Simulation summary

La6Au5In (Immm) by r2SCAN → free-carrier plasma energy without interband screening 3.74 eV, smallest principal Drude plasma energy ħω_p 3.44 eV, first (lowest) plasmon energy 11.62 eV, negative of the ratio of the real to the imaginary part of the permittivity at 633 nm 0.39, fraction of incident sunlight absorbed by an opaque specimen 38 %, visible light transmittance of a 10 nm film 30 %